a learned potential, harmonic, on a structure that the potential relaxed and DFT didn't run on Ag2ScCl7 (P-1, #2) finished: wavenumber of the lowest-lying q = 0 optical phonon computed with an ML potential (negative for an unstable mode) = 10 1/cm, highest Γ-point phonon frequency without LO-TO splitting (machine-learning potential) = 408 1/cm, lowest vibrational wavenumber among modes that double the unit cell (machine-learned force field, negative when imaginary) = 4 1/cm, largest imaginary phonon frequency from a machine-learning potential (given as negative, 0 if none) = 0 1/cm, highest phonon frequency from a machine-learned interatomic potential = 410 1/cm, average phonon frequency from a machine-learning interatomic potential = 170 1/cm
r²SCAN run on MnScO3 (Cc, #9) finished: shear modulus of elasticity = 75 GPa, Young's modulus = 197 GPa
r2SCAN+U run on MgMn8V3W4O24 (R3, #146) finished: theoretical energy gap = 1.14 eV
r²SCAN run on (11-20)-oriented BaCa2MnPHF4 surface (R3m, #160) finished: valence band maximum below the vacuum level = 3.20 eV
r2SCANh run on MgNi3Fe5Cr3O16 (R3m, #160) finished: electronic band gap (r2SCANh hybrid meta-GGA) = 1.86 eV, r²SCANh direct–fundamental gap difference = 0.00 eV
r²SCAN run on NiNb2N4 (Fd-3m, #227) finished: ΔEf = -0.62 eV per atom
r²SCAN run on CrRhPt2 (P4/mmm, #123) finished: ρ_calc = 15.79 g/cm³, cohesive energy = 5.36 eV per atom, Fermi-level density of states = 1.14 per eV per atom
r2SCAN+rVV10 run on BiAlRuTe5 (Cm, #8) finished: net magnetic moment μ = 0.00 Bohr magnetons per atom
r²SCAN run on LuCo4Ge2 (P42/mnm) finished: ρ_calc = 9.59 g/cm³, energy relative to competing phases = 63 meV atom⁻¹, cohesive energy = 4.72 eV per atom, Fermi-level density of states = 0.61 per eV per atom
r²SCAN run on InRuO4 (P2_1/c, #14) finished: incompressibility = 200 GPa
r²SCAN run on Co6B (Pmmn, #59) (remark: the magnetic order is undecided) finished: max. atomic moment = 2.09 μB, saturation magnetic polarisation Js = 1.68 T, absolute DOS spin polarization at EF = 60 %, magnetic energy difference ΔE = E_other − EFM (lowest-energy other order) = 0.0 meV per magnetic atom
HSE06+D3 run on RhMo2Te4 (P1, #1) finished: ΔEf = -0.36 eV per atom